First-principles data

[r2SCAN] Sr3InO (Pm-3m): cell parameter a = 5.201 Å, ρ = 4.646 g/cm3, avg. NN distance r_NN = 2.816 Å, d_min(Sr–first shell) = 2.601 Å, maximum first-shell bond length around strontium = 2.601 Å